Crystal & Symmetry & Theory & Heat of formation [eV atom⁻¹] \\
\hline
SrCaPd₂H₄ & Pmma & DFT-r2SCAN & -0.6 \\